{"formula": "Y4IrGa3", "sg": "Pmm2", "xc": "DFT-r2SCAN", "shear modulus μ [GPa]": 34, "modulus of elasticity in tension [GPa]": 90}
{"formula": "aluminum antimonide", "xc": "r2SCAN+rVV10, averaged at 300 K", "⟨m_h*⟩ [mₑ]": 0.38, "measured": "hole mass = 0.4 m_e (mean value)"}
{"formula": "Al3Sc4Zn", "sg": "R-3m", "xc": "DFT-r2SCAN", "cell volume per atom [Å^3/atom]": 19.0}
{"formula": "(10-10)-oriented Ag5Ba surface", "sg": "P6/mmm", "xc": "RPBE", "remark": "relaxed again to a volume 9% larger than its try's", "ΔE_N (RPBE) [eV]": 0.95}
{"formula": "MnNaO6Si2", "sg": "C2/c", "xc": "r2SCAN+U", "shear modulus μ [GPa]": 70, "modulus of elasticity in tension [GPa]": 177}
{"formula": "(0001)-oriented DyGa3 surface", "sg": "R-3m", "xc": "DFT-r2SCAN", "electron work function [eV]": 3.99}
{"formula": "Cu3AsO4", "sg": "I-42m", "xc": "DFT-r2SCAN", "E_f [eV atom⁻¹]": -0.72}
{"formula": "CuGdSe3Sr", "sg": "Pnma", "xc": "r2SCAN+rVV10", "net spin moment [Bohr magnetons per atom]": 0.00}
{"formula": "HgMg2Te3", "sg": "I-4m2", "xc": "G0W0 with spin-orbit coupling", "calculated E_gap [eV]": 1.96}
{"formula": "C6NbTi5", "sg": "C2/m", "xc": "DFT-r2SCAN", "ρ [g/cm³]": 5.42, "signed distance to the hull of all other phases (positive above) [meV/atom]": -3, "cohesive energy of the solid [eV atom⁻¹]": 7.24, "total DOS at the Fermi energy [per eV per atom]": 0.19}
{"formula": "ordered Mg0.6Hg0.4Se", "sg": "C2", "xc": "r2SCAN+rVV10", "calculated E_gap [eV]": 1.52}
{"formula": "(0 0 1)-oriented Al2P4Sr3 surface", "sg": "C2/c", "xc": "r2SCAN+rVV10", "surface energy [J m-2]": 0.86}
{"formula": "(0001)-oriented PtRh2Sn4 surface", "sg": "R-3m", "xc": "DFT-r2SCAN", "surface energy [J m-2]": 0.79}
{"formula": "Dy2InSe", "sg": "Cmcm", "xc": "DFT-r2SCAN", "shear modulus μ [GPa]": 39, "modulus of elasticity in tension [GPa]": 99}
{"formula": "Ca2GaSbO6", "sg": "P21/c", "xc": "DFT-r2SCAN", "shear modulus μ [GPa]": 90, "modulus of elasticity in tension [GPa]": 231}
{"formula": "thallium(I) tetrafluoroborate", "sg": "Pnma", "xc": "r2SCAN+rVV10", "shear modulus μ [GPa]": 6, "modulus of elasticity in tension [GPa]": 18}